Computed values

monoclinic ZrO2, carbon incorporated on the oxygen sublattice complexed with nitrogen incorporated on the oxygen sublattice (CO–NO), charge 0, spin 1/2, on the O site with 4 Zr at a mean 2.21 Å and the O site with 3 Zr at a mean 2.09 Å, about C1 symmetry, nucleus: Zr with 5 O at 2.05 to 2.20 Å, 1 N at 2.11 Å and 1 C at 2.17 Å, 2.11 Å from the atom with the most spin; PBEsol on HSE06 geometries (remark: this charge is never the stable one; the isotropic part lacks core polarization); axial ⁹¹Zr hyperfine coupling b (A∥ = a + 2b): 0.69 MHz